Task: estimate the r²SCAN result for an O atom (bonded to 2 In, 1 Ga and 1 Zn; 2.70 Å from the defect) at interstitial H (charge -1; as a hydroxyl; nearest metals Ga at 2.4 Å, Zn at 2.5 Å, Zn at 2.5 Å, In at 2.6 Å and In at 3.1 Å) in amorphous InGaZnO4 with a low mass density of 5.24 g cm⁻³ (remark: such values missed their lab check; a learned potential made the glass; metals trap two of the electrons, and in HSE06 such forms are almost never as stable as charge +1; includes a lasting rearrangement of the glass).
Answer: ¹⁷O quadrupole coupling constant (C_Q) -3.20 MHz and asymmetry parameter η of the electric field gradient tensor 0.34